r2SCAN gives Sc$_4$Rh$_2$In$_5$ (P2/m) a magnetic moment of 0.0 μB/atom.

r2SCAN gives CrB-type ZrPt a magnetic moment of 0.0 μB/atom.

r2SCAN gives TlAg7Al8S16 (I-4) a magnetic moment of 0.0 μB/atom.

HSE06 gives CuCd$_2$InS$_4$ (Cm) a magnetic moment of 0.0 μB/atom.

r2SCAN predicts that Sr$_4$CdO$_5$ (I4/m) has a magnetic moment of 0.0 μB/atom.

r2SCAN predicts that PtTh$_4$Te$_4$ (P4/mcc) has a magnetic moment of 0.0 μB/atom.

HSE06 predicts that BiTi$_7$Si$_8$O$_{28}$ (C2) (remark: the magnetic order is undecided) has a magnetic moment of 0.0 μB/atom.

r2SCAN predicts that BaMg$_2$GaSi (I4mm) has a magnetic moment of 0.0 μB/atom.

r2SCAN predicts that Zr$_9$SnO$_{20}$ (C2/m) has a magnetic moment of 0.0 μB/atom.

r2SCAN predicts that ScNi$_3$Ga$_2$ (P6$_3$/mmc) has a magnetic moment of 0.0 μB/atom.

r2SCAN predicts that Ba2Ni6As5 (I4/mmm) has a magnetic moment of 0.0 μB/atom.

r2SCAN predicts that Co$_4$Rh (I4/m) has a magnetic moment of 1.8 μB/atom.

r2SCAN gives Tb$_3$Dy$_2$S$_6$ (C2/m) (remark: 4f moments left out) a magnetic moment of 0.0 μB/atom.

HSE06 gives Na$_2$CrF$_4$ (P2$_1$/c) (remark: the magnetic order is undecided) a magnetic moment of 0.6 μB/atom.

r2SCAN+D4 predicts that Bi$_2$TeS$_2$ (R3m) has a magnetic moment of 0.0 μB/atom.

r2SCAN+rVV10 gives Mg2HgCdS4 (Pc) a magnetic moment of 0.0 μB/atom.

r2SCAN+U predicts that CaGaLaO6Ti (Pc, monoclinic) has a magnetic moment of 0.0 μB/atom.

r2SCAN gives Hf$_4$CN$_3$ (R$\bar{3}$m) a magnetic moment of 0.0 μB/atom.

r2SCAN+rVV10 predicts that Na$_2$Mg$_3$F$_8$ (C2/m) has a magnetic moment of 0.0 μB/atom.

r2SCAN predicts that TaNb4B6 (Amm2) has a magnetic moment of 0.0 μB/atom.

r2SCAN predicts that Ge$_2$Sb$_2$S$_5$ (P$\bar{3}$m1) has a magnetic moment of 0.0 μB/atom.

B3LYP gives PbMg8Hg7O16 (C2/m) a magnetic moment of 0.0 μB/atom.

r2SCAN gives Ti$_8$MnCu$_3$ (P4/mmm) (remark: the magnetic order is undecided) a magnetic moment of 0.3 μB/atom.

r2SCAN gives CuMg$_2$AlSe$_4$ (Pmn2$_1$) a magnetic moment of 0.0 μB/atom.